First-principles data

TlTe (thallium monotelluride) in R3m by Boltzmann transport at a constant relaxation time (r2SCAN's bands fitted to HSE06's, with spin-orbit coupling) => intrinsic (undoped) thermoelectric power at 300 K -9 μV K⁻¹, transport effective mass of electrons for n = 10²⁰ cm⁻³ at 300 K 0.26 m_0, CRTA Seebeck coefficient α at an n-type carrier density of 10²⁰ cm⁻³ and 300 K -77 μV K⁻¹, conductivity effective mass at a hole concentration of 10²⁰ cm⁻³ and 300 K 0.25 m_0, S (p-type, 10²⁰ cm⁻³, 300 K, constant τ) 51 μV K⁻¹, n-type Fermi surface complexity factor Nv*K* at 10²⁰ cm⁻³ and 300 K 4.0